DFT results

| Crystal | Symmetry | Case | Method | Displacement of Mo from the lattice site [Å] |
|---|---|---|---|---|
| diamond-cubic Ge | - | Mo at a substitutional site (Mo_Ge), charge state 0, 2 unpaired spins | r2SCAN meta-GGA | 0.00 |
| zinc-blende BP | F-43m | Mo on B's site, charge +1, 2 unpaired electrons | r2SCAN meta-GGA | 0.00 |
| wurtzite AlN | - | Mo at the Al position (Mo_Al), defect charge of +3 | r2SCAN meta-GGA | 0.06 |